Calculated properties

Crystal	Space group	System	Method	ΔV_rel(Co_i) [Å³]	Change in total magnetic moment of the cell on adding one Co atom [μ_B]
NiCu3	No. 221	cobalt interstitial defect	r²SCAN	22.3	2.91
Ca2SnO4	Pbam	interstitial Co	r²SCAN	14.2	1